Crystal & Space group & Functional & Crystal density [g cm⁻³] & Cohesive energy (E$_{coh}$) [eV per atom] & Fermi-level density of states [per eV per atom] \\
\hline
Zr$_5$Tl$_4$C$_4$ & No. 164 & DFT-r2SCAN & 9.09 & 5.84 & 0.238 \\